Calculated properties

GGA-PBEsol gives the Pd$_4$InSi(001) surface (Pnma) a workfunction of 4.63 eV.
the RPA on formation and cohesion (on r2SCAN's orbitals) predicts that YNi$_2$Ga$_3$ (P6/mmm) has a RPA cohesive energy of 4.11 eV/atom and a RPA energy of formation ΔE$_f$ of -0.61 eV/atom.
r2SCAN+U predicts that Li$_2$Mn$_3$O$_7$ (P$\bar{1}$) has a density ρ of 4.08 g/cm3 and a formation energy ΔE$_{cp}$ relative to the most competing phases of 18 meV atom⁻¹.
a fit to the RPA's screening (on r2SCAN's bands) gives LiInS$_2$ (Pna2$_1$) a screening parameter μ of 1.19 Å⁻¹.
r²SCAN predicts that BaCr$_2$As$_2$ (I4/mmm) has a heat of formation of -0.74 eV/atom.
r²SCAN predicts that V4O7 (P-1) has a magnetic moment per atom of 0.55 μB/atom.
r²SCAN predicts that the fcc Co(110) surface has a workfunction of 4.55 eV. As measured, Co (fcc, Fm-3m) has a work function of 5 eV.
r²SCAN gives Ba$_3$Ni$_6$V$_2$O$_8$(AsO$_4$)$_4$ (P1) a magnetic moment per atom of 0.00 μB/atom.